DFT results

TiTa intermetallic in Cmmm, (100) surface, d_slab = 6.9 Å by DFT-HSE06 -> calculated band gap 0.00 eV
PuH3 (plutonium(III) hydride) in P63/mmc, Hf_Pu defect, substitution level 1/6 by BLYP (remark: not the ground state; doubtful: it includes the strain energy of another functional's geometry) -> substitution energy 0.38 eV
La3Rh2PtSn3 intermetallic in P31m, Sn_Rh× defect, supercell of 27 atoms by BEEF-vdW -> density of states within about 0.4 eV of the Fermi level 0.414 states/eV per atom
(11-20)-oriented LaNO2Sc2 surface in P-3m1, d_slab = 4.8 Å by DFT-PBEsol -> work function 2.56 eV
sodium lithium indium fluoride NaLi2InF6 in R3, Mg_Li defect (site 1 of 2), substitution level 1/8 by DFT-PBEsol -> substitution energy 0.26 eV
Mg14CuAl intermetallic in P-6m2, v_Mg× defect (next to 2 Al and 10 Mg), vs. pure elements, 48 atoms/cell by PBEsol+D3(BJ) (remark: doubtful: it includes the strain energy of another functional's geometry) -> formation energy 1.22 eV
Co2NiGa3 intermetallic in P4/mmm by PBEsol+DMFT -> calculated band gap 0.00 eV
(11-20)-oriented LiNbO3-type magnesium titanium trioxide surface in R3c, d_slab = 10.1 Å by HISS -> calculated smallest direct gap 5.349 eV [experimental value: bulk MgTiO3 (R-3): band gap = 3.7 eV (298 K)]
yttrium tantalum niobium silicide Y2TaNbSi2 in P-4m2, Nb_i× defect, supercell of 24 atoms by HSE12 -> density of states within about 0.4 eV of the Fermi level 0.542 states/eV per atom
(10-10)-oriented Cu3Ge2Sc3Si surface in P-62m, d_slab = 16.7 Å by DFT-PBEsol -> density of states within about 0.2 eV of the Fermi level 0.307 states/eV per atom
Ti3Ru2Cu in P4/mmm by DFT-r2SCAN -> density of states within about 0.4 eV of the Fermi level 0.634 states/eV per atom
magnesium vanadium gallium oxide MgVGaO4 in Imma, Mn_V defect, substitution level 1/4 by optPBE-vdW -> density of states within about 0.4 eV of the Fermi level 0.332 states/eV per atom, spin polarisation near the Fermi level 95.24 %, net spin moment of the cell 9.997 μB, largest spin moment on one atom 3.828 μB
InSiS3 in P-31m by r2SCAN+D3(BJ) -> calculated widest gap near the Fermi level 1.668 eV, calculated gap between filled and empty levels 1.668 eV
MnFe2ZnN in P4/mmm, neutral Fe-on-Zn antisite, 30-atom cell by DFT (LDA) -> density of states within about 0.4 eV of the Fermi level 1.119 states/eV per atom, spin polarisation near the Fermi level -23.90 %, net spin moment of the cell 37.85 μB, largest spin moment on one atom 2.997 μB
RuAl5 intermetallic in I4/mcm by HSEsol -> density of states within about 0.4 eV of the Fermi level 0.360 states/eV per atom
potassium silver selenide KAgSe in P4/nmm, Au_Ag defect, substitution level 1/8 by DFT-HSE06 -> substitution energy 0.47 eV
Co3AsO8 in R-3m by r2SCAN+rVV10 -> density of states within about 0.4 eV of the Fermi level 0.488 states/eV per atom, spin polarisation near the Fermi level -75.28 %, largest spin moment on one atom 0.478 μB
wurtzite ZnSe in P63mc by DFT-r2SCAN -> lattice constant a 3.999 Å, lattice constant c 6.571 Å [experimental value: a = 3.996, c = 6.53 Å (hexagonal)]
O3-sodium titanium disulfide, H_i× defect, vs. pure elements, 28 atoms/cell by PET-MAD-S 1.6 (machine-learned potential) -> formation energy 1.23 eV
potassium scandium selenide KScSe2 in R-3m, H_i× defect, vs. pure elements, 28 atoms/cell by vdW-DF-cx (remark: doubtful: it includes the strain energy of another functional's geometry) -> formation energy 1.66 eV
BaZn in P63/mmc, (10-10) surface, 12.0 Å film by DFT-PBEsol -> work function 2.59 eV
CaPt3Cu2 intermetallic in P6/mmm by DFT-r2SCAN -> density of states within about 0.4 eV of the Fermi level 0.545 states/eV per atom
Ca2PdH4 in I4/mmm, (100) surface, 7.0 Å film by MGGAC -> ionization potential 3.35 eV
(010)-oriented ordered PbS0.75Se0.25 surface in P21/m, d_slab = 6.3 Å by DFT (LDA) -> ionization potential 4.86 eV